compound, system, theory, remark, "common logarithm of the fraction of sites occupied by the intact molecule at equilibrium at 250 °C, disregarding reactions"
a-SiO₂ slab with 4.1 surface OH per nm², "(cyclopentadienyl)tris(dimethylamido)hafnium adsorbed on a full inhibitor layer of butanoic acid (bound by nPrCOOH + OH* → C4H7O2* + H2O; 3.4 per nm²), A = 1.45 nm², P = 10 Pa", transition-state theory on ωB97M-V//r²SCAN+rVV10, not checked against measurements; one patch of a glass that a learned potential made; the slab has a lower form; with estimated vibrations, -6.8
bare Ru(0001) surface, "bis(ethylcyclopentadienyl)ruthenium adsorbed on a full inhibitor layer of butylphosphonic acid (bound by BuPO3H2 → PC4H10O3* + ½ H2; 5.7 per nm²), less one molecule per cell,, A = 1.57 nm², P = 10 Pa", transition-state theory on rev-vdW-DF2//r²SCAN+rVV10, not checked against measurements; the reference layer relaxed to a lower form; with estimated vibrations, -8.7